First-principles data

## orthorhombic CuAuWTe4 [I222], temperature: 600, bands: hse06, carriers: holes, doping: 19
strained cells' levels (r2SCAN, without spin-orbit coupling) results
deformation potential E_def of the valence band: 1.9 eV